Within HLE17, Al3P2As (space group Pmm2) is found to have an electron effective mass of 0.36 m_e.

CoSbTe (space group P213) was studied in DFT (PBEsol) (remark: doubtful: the gap is so narrow that the bands may be inverted), where its electron effective mass equals 1.26 m_e.

Within AK13, Zn5S2SeTe2 (space group R3m) is found to have an electron effective mass of 0.25 m_e.

KHI2 (space group R-3m) was studied in vdW-DF2 (remark: doubtful: it relaxed to a cell whose proportions differ from the given one's by over 8%), where its electron effective mass equals 0.42 m_e.

monoclinic Ag5Ba2LaSSe5 (space group Cm, monoclinic) was studied in DFT (PBEsol) (remark: doubtful), where its electron effective mass equals 0.55 m_e.

orthorhombic Ag2Cs2Se4Ti (space group C222, orthorhombic) was studied in DFT (PBEsol), where its electron effective mass equals 0.73 m_e.

Within TASK, trigonal MgSe3TeZn3 (space group P3m1, trigonal) is found to have an electron effective mass of 0.19 m_e.

TiSi3C4 (space group Amm2) was studied in mBEEF, where its electron effective mass equals 0.56 m_e.

Within DFT (LDA), tetragonal BrCl4Cs2OTa (space group I4mm, tetragonal) (remark: doubtful) is found to have an electron effective mass of 1.26 m_e.

orthorhombic BGa2P3 (space group Cmc21, orthorhombic) was studied in DFT (r2SCAN), where its electron effective mass equals 0.30 m_e.

Within DFT (PBEsol), monoclinic Al2SSeTe (space group Cc, monoclinic) is found to have an electron effective mass of 0.35 m_e.

triclinic CsS2SnTe (space group P1, triclinic) was studied in DFT (r2SCAN), where its electron effective mass equals 0.83 m_e.

Within r²SCAN+D3(BJ), rhombohedral AlGeSe (space group R-3m, rhombohedral) is found to have an electron effective mass of 0.50 m_e.

orthorhombic AgRhS4Sn (space group Imma, orthorhombic) was studied in DFT (PBEsol), where its electron effective mass equals 0.31 m_e.

Within DFT (LDA), ZnSc2GeN4 (space group Pm) is found to have an electron effective mass of 0.24 m_e.

Within MGGAC, Na2Al2S3Se (space group C2) is found to have an electron effective mass of 0.39 m_e.